Ba2ZnBiAs (No. 11), free carriers (electrons)
functional: r2SCAN with spin–orbit coupling
remark: The undoped crystal's own electrons and holes change the coefficient by 10 μV/K or more up to 10¹⁹ per cm³ at 600 K and up to 10²⁰ at 900 K, and the second set's often at heavier doping and lower temperature too. Those values, of which some even have their sign reversed, hang on the gap, and on giving electrons and holes the same relaxation time. r2SCAN usually makes a gap too narrow. HSE06 gives these bands a gap of 0.57 eV
thermoelectric power (TEP) at 600 K with doping of 1e+18 per cubic centimetre: -41 μV/K
thermoelectric power (TEP) at 600 K with doping of 1e+19 per cubic centimetre: -425 μV/K
thermoelectric power (TEP) at 600 K with doping of 1e+20 per cubic centimetre: -266 μV/K
thermoelectric power (TEP) at 600 K with doping of 1e+21 per cubic centimetre: -99 μV/K

zinc aluminum selenide (ZnAl2Se4) (No. 82)
functional: r²SCAN
highest linear electro-optical (Pockels) coefficient: 2.35 pm/V
max. electro-optic FOM (n³r): 31.4 pm/V
highest n³r normalized by the relative permittivity in the field direction: 3.78 pm/V

AgCuCdSiTe4 (No. 82)
functional: r2SCAN+rVV10
one-dimensional rms displacement of Ag atoms at 0 K: 0.052 angstrom
one-dimensional rms displacement of Cu atoms at 0 K: 0.054 angstrom
one-dimensional rms displacement of Cd atoms at 0 K: 0.049 angstrom
one-dimensional rms displacement of Si atoms at 0 K: 0.051 angstrom
one-dimensional rms displacement of Te atoms at 0 K: 0.041 angstrom

HfNiGe (No. 216)
functional: r²SCAN
one-dimensional rms displacement of Hf atoms at 0 K: 0.028 angstrom
one-dimensional rms displacement of Ni atoms at 0 K: 0.038 angstrom
one-dimensional rms displacement of Ge atoms at 0 K: 0.036 angstrom

titanium monoboride (TiB) (No. 62)
functional: r²SCAN
elastic compliance S11 at 0 K: 2.55 1/TPa
elastic compliance S22 at 0 K: 1.95 1/TPa
elastic compliance S33 at 0 K: 2.53 1/TPa
elastic compliance S12 at 0 K: -0.34 1/TPa
elastic compliance S13 at 0 K: -0.60 1/TPa
elastic compliance S23 at 0 K: -0.18 1/TPa

nitronium hexafluoroarsenate ((NO2)AsF6) (No. 12)
functional: r2SCAN+rVV10
remark: has imaginary modes; without LO-TO splitting
highest-frequency Γ mode without LO–TO splitting: 2446 cm^-1

moganite (silica), hole-type charge carriers
functional: r2SCAN with spin–orbit coupling
remark: The holes are so heavy that they may hop rather than move in bands, which the calculation assumes
peak thermoelectric power factor per relaxation time at 300 K: 15 ×10¹⁰ W/(m K² s)
peak thermoelectric power factor per relaxation time at 600 K: 20 ×10¹⁰ W/(m K² s)
peak thermoelectric power factor per relaxation time at 900 K: 21 ×10¹⁰ W/(m K² s)

kagome-staircase manganese orthovanadate
functional: r2SCAN+U
gravimetric heat capacity (T = 300 K): 0.633 J g⁻¹ K⁻¹